Computed values

Compound, Space group, System, Theory, Remark, Result
tetragonal FeIn2Se4, "I-42m, No. 121", -, GGA-PBEsol, -, theoretical energy gap 0.00 eV
(1 0 0)-oriented monoclinic ordered Hf0.2Ti0.8C surface, "C2/m, No. 12", 8.9 Å film, r2SCAN meta-GGA, -, surface energy per unit area 4.12 J/m^2
ZrPtGe, Pnma, "(001) surface, 15.3 Å film", GGA-PBEsol, -, N(E) within ~0.2 eV of EF 0.480 states/eV per atom
Ti8Al, I4/mmm, -, EAM (force field), -, C44 65.70 GPa; Voigt-Reuss-Hill Poisson ratio ν_VRH 0.311; polycrystalline P-wave velocity 6.220 km s⁻¹; transverse acoustic velocity vT in polycrystalline form 3.258 km s⁻¹; θD^el 418.3 K
HgZn2S2Se, R3m, "(11-20) surface, 3.9 Å film", r2SCAN+D3(BJ), -, CBM depth below vacuum 3.62 eV
(0 1 0)-oriented double perovskite Y2CoMnO6 surface, -, 8.3 Å film, PET-OMat-S (machine-learned potential), -, surface energy per unit area 1.16 J/m^2
wolframite-type InVO4, "P2/c, No. 13", "In-site Fe, 1 in 4", TM, -, theoretical largest energy gap near the Fermi level 1.044 eV; theoretical energy of the lowest unoccupied state relative to the highest occupied state 1.044 eV
NiAs-type IrSb, -, "Ir-site Ru, 1 in 24", r2SCAN+SOC, doubtful: it includes the strain energy of another functional's geometry, substitution energy 0.17 eV
(1 0 0)-oriented tetragonal Nb8Pt surface, "I4/mmm, No. 139", 9.7 Å film, SevenNet-l3i5 (machine-learned potential), -, surface energy per unit area 2.23 J/m^2
monoclinic Hg3CdSeSTe2, "Pm, No. 6", -, TM, doubtful: it includes the strain energy of another functional's geometry, "energy of mixing ΔE_mix (reference states: Hg3CdSe2Te2 and Hg3CdS2Te2, both in space group R3m) -0.698 meV/atom"
(1 0 0)-oriented tetragonal FeNbGe2 surface, "P4/nmm, No. 129", 7.2 Å film, HSE06 hybrid DFT, doubtful, work function 4.37 eV
orthorhombic B4PAsSb2, "Pmm2, No. 25", "As-site Si, 1 in 8", mTASK, -, theoretical largest energy gap near the Fermi level 0.422 eV; theoretical energy of the lowest unoccupied state relative to the highest occupied state 0.000 eV
tetragonal Ag2TlAlS4, "I-4, No. 82", "Al-site Si, 1 in 4", r2SCAN meta-GGA, -, substitution energy 1.86 eV
TlFeBr3, Pnma, -, r2SCAN meta-GGA, -, cell volume per atom 28.3 Å3/atom
(0 0 1)-oriented monoclinic AlNbO4 surface, "C2/m, No. 12", 12.3 Å film, GGA-PBEsol, -, CBM depth below vacuum 3.59 eV
orthorhombic Al4P2AsSb, "Amm2, No. 38", "neutral Al on the Sb site, 32-atom cell", r2SCAN+D3(BJ), -, theoretical energy of the lowest unoccupied state relative to the highest occupied state 0.000 eV